| Compound | Space group | Method | Remark | Formation energy [eV per atom] |
|---|---|---|---|---|
| ScCsSe2O8 | P-3m1, #164 | DFT-LDA | doubtful: it includes the strain energy of another functional's geometry | -1.76 |